DFT results

Ba3N8O6P6 [No. 147], (0001) facet | r2SCAN meta-GGA | surface formation energy 0.9 J m⁻²
N2Sr3 [No. 167] | r2SCAN meta-GGA | E_form -0.6 eV/atom; vs experiment: N2Sr3 (phase not stated): formation enthalpy -391 kJ/mol (298 K)